compound	space group	system	method	remark	result
θ_O = 0.5 ML on Mo(110), threefold hollow sites, (2×1)	-	band of the in-plane vibration of H bonded to three Mo (the lower in wavenumber of 2 such; one mode per cell) at the reacting site after the step NH3 → NH2* + H* (NH3 dissociates at a bond to H), A_cell = 1.1 nm²	r2SCAN+rVV10	not checked against measurements; the product may have lower forms	infrared band strength per cell for out-of-plane polarisation 0.2 km/mol
reaction Si3H8* → SiH3SiH2* + SiH3* on Si-terminated PtSi(011) (axes b < a < c) precovered with 15.8 Si per nm²	-	lateral cell area: 1.58 nm²	optB88-vdW//rev-vdW-DF2	the same calculation in rev-vdW-DF2 missed its lab check on clean surfaces' barriers; the surface itself rearranges; the layer rearranges into a lower form than its reference; the search may have missed a lower arrangement of the layer	reverse reaction barrier with respect to separately adsorbed products 2.72 eV
gaseous Te(NMe2)	-	name: (dimethylamido)tellurium	binary-encounter-Bethe (BEB) theory on G0W0 levels//ωB97X-D3(BJ)	not checked against measurements	rate coefficient for ionization by electron impact (Maxwell–Boltzmann distribution, k_BT_e = 2 eV) 1.3e-15 m³/s; rate coefficient for ionization by electron impact (Maxwell–Boltzmann distribution, k_BT_e = 3 eV) 6.8e-15 m³/s; rate coefficient for ionization by electron impact (Maxwell–Boltzmann distribution, k_BT_e = 5 eV) 3.1e-14 m³/s; rate coefficient for ionization by electron impact (Maxwell–Boltzmann distribution, k_BT_e = 10 eV) 1.3e-13 m³/s
molybdenum substituted for nickel at the Σ11 (113)[1-10] symmetrical tilt grain boundary in fluorite-structured NiSi2	-	Ni-site substitution at the loosest site, GB area per solute 0.72 nm²	DFT (r2SCAN)	not checked against measurements	ΔE_seg from a substitutional site in bulk NiSi2 (negative = attractive) -0.71 eV
otherwise H-covered Ge(001)-2×1	-	reaction Ga(C2H5)3(g) → Ga(C2H5)2* + C2H5* (dissociative adsorption) at the two atoms of one dimer (bare Ge and bare Ge), 2.56 nm² cell	transition-state theory on rev-vdW-DF2//r2SCAN+rVV10	r2SCAN+rVV10 missed its lab check on barriers	log10 k (s⁻¹) for barrier crossing from the adsorbed state, 300 °C 7.9; log10 k (s⁻¹) for barrier crossing from the adsorbed state, 400 °C 8.5; log10 k (s⁻¹) for barrier crossing from the adsorbed state, 500 °C 9.0
a-Ga2O3	-	O atom (bonded to 3 Ga; 2.75 Å from the defect) at an O vacancy holding two H (charge +2; as one H on metal and a hydroxyl; the missing O was bonded to 3 Ga; nearest metals Ga at 1.8 Å, Ga at 1.9 Å, Ga at 2.3 Å, Ga at 3.0 Å and Ga at 3.7 Å)	DFT (r2SCAN)	such values missed their lab check; a learned potential made the glass	¹⁷O NMR quadrupolar coupling parameter C_Q 4.86 MHz; EFG asymmetry parameter η 0.60
CH3CH2O adsorbed on a Ru(0001) slab already carrying 3.1 Me-amd per nm²	-	1.59 nm² cell, Me-amd: N,N'-dimethylacetamidinate	rev-vdW-DF2	this method missed its lab check on clean surfaces; the clean surface's cell may differ in width	shift in adsorption energy vs. the clean surface (positive if weaker) 0.88 eV
hydroxylated α-cristobalite SiO2(101) (4.9 OH/nm², single silanols)	-	etch step (*O)SnF3 + H2O(g) → *OH + SnF3(OH)(g) (H2O breaking the last Sn-O back bond; once the site has reacted with 2 HF; Sn in place of the reacting Si atom; the site also has a dative bond to *OH), 1.63 nm² slab model	r2SCAN+rVV10	not checked against measurements; other bonds change too	energy of reaction for infinitely separated reactants and products 1.47 eV; ΔE_rxn from isolated reactants to adsorbed products (before desorption) -0.34 eV
antiferrodistortive strontium titanium oxide	-	Ag atom occupying a Ti lattice site, charge -1, spin 1, about C1 symmetry, nucleus: O with 1 Ti at 1.84 Å, 1 Ag at 2.09 Å and 3 Sr at 2.57 to 2.77 Å, 2.09 Å from the atom with the most spin, mean of 3 alike	r2SCAN on HSE06 geometries	some of the distortion may be the host's own; in a test radical the isotropic part was over 25% off the all-electron value	¹⁷O Fermi contact term -40.2 MHz; ¹⁷O anisotropic hfi parameter (A∥ − a)/2 -12.5 MHz
Nb on W's site in amorphous Ni55W45	-	mean over sites	PBEsol on r2SCAN geometries	not checked against measurements; a learned potential made the glass; only 1 site gave a value; sites were chosen for an easy hop of the host's atom	solute–vacancy binding energy for an adjacent W vacancy (positive = attraction) 0.08 eV; jump barrier into an adjacent tungsten vacancy 0.64 eV
monoclinic hafnium dioxide	-	In-Nb pair (In_Hf–Nb_Hf), charge 0, atom: O with 1 Nb at 1.88 Å, 1 Hf at 2.13 Å and 1 In at 2.31 Å, 1.9 Å from the defect	r2SCAN ΔSCF	such values missed their lab check	O 1s XPS chemical shift vs. the equivalent site in the defect-free crystal 0.27 eV; O 1s core-level shift with respect to the site-averaged pristine bulk value 0.03 eV; initial-state O 1s binding-energy shift with respect to the corresponding site in the pristine crystal 0.64 eV; final-state term of the O 1s CLS (referenced to the equivalent site in the defect-free bulk) -0.37 eV
CaMgSi2O6 (amorphous)	-	reaction Ca-O + NH3 → Ca-NH2 + H-O of one molecule with one Ca-O bond, typical site, 2.41 Å Ca–O bond between the attacked Ca (bonded to 7 O) and the leaving O (bonded to 1 Si and 3 Ca, at 98°, 101° and 161° to the bond), product side	r2SCAN+rVV10	a learned potential made the glass; other bonds change too; the attacked bond doesn't fully break	Ca(attacked)–O(leaving) distance 2.59 angstrom; Ca–N_mol distance at the attacked Ca 2.40 angstrom; distance between the attacking molecule's nitrogen and the transferring hydrogen 3.54 angstrom; distance between the leaving O and the transferred H 0.97 angstrom
alpha-aluminium oxide	R-3c	Hf atom occupying an Al lattice site, charge state -1, free-carrier scattering neglected, defect concentration 1 × 10²⁰ cm⁻³, directionally averaged	PBEsol (partly with r2SCAN force constants) + T-matrix and Boltzmann transport	the same calculation in r2SCAN missed its lab check on dopants that give free carriers; the defect's scattering is probably a little low; may not be converged in the phonon mesh	relative lowering of the 300 K lattice thermal conductivity 40 %; increase in thermal resistivity at 300 K 18 m K/kW
amorphous SiOₓ with x = 1.75 (modelled as Si40O70)	-	reaction Si-Si + NH3 → Si-NH2 + H-Si of one molecule with one Si-Si bond, at one 2.37 Å bond picked for a low transition state, with the attacked Si bonded to 2 O and 2 Si, and the leaving Si to 3 O and 1 Si at angles of 103°, 112° and 117° to the bond	r2SCAN+rVV10	this method missed its lab check on reaction energies; the glass is a bond-switching model; other bonds change too	E(product) − E(empty glass) − E(free molecule) -0.27 eV
amorphous ternary oxide containing gallium and zinc in a mole ratio of 5 to 1	-	O atom (bonded to 3 Ga; 3.60 Å from the defect) at an O vacancy (charge +2; the missing O was bonded to 4 Ga; nearest metals Ga at 2.0 Å, Ga at 2.1 Å, Ga at 2.3 Å, Ga at 2.4 Å and Ga at 3.6 Å)	DFT (r2SCAN)	not checked against measurements; a learned potential made the glass; without the cell's charged background, about 0.2 eV higher per unit of positive charge; with the core hole its sign may differ	O 1s binding energy shift in the initial-state approximation, relative to the O mean in the pristine film -0.32 eV; initial-state O 1s core-level binding energy shift relative to the same atom in the defect-free structure -0.34 eV
amorphous ternary oxide containing indium and gallium in a mole ratio of 1 to 1	-	O atom (bonded to 2 In and 1 Ga; 3.10 Å from the defect) at an O vacancy holding two H (charge 0; as two H on metals; the missing O was bonded to 3 Ga; nearest metals Ga at 1.6 Å, Ga at 2.1 Å, Ga at 2.4 Å, In at 3.3 Å and Ga at 3.4 Å)	LAK on r2SCAN geometries	such values missed their lab check; a learned potential made the glass; includes a lasting rearrangement of the glass	¹⁷O NMR quadrupolar coupling parameter C_Q 4.78 MHz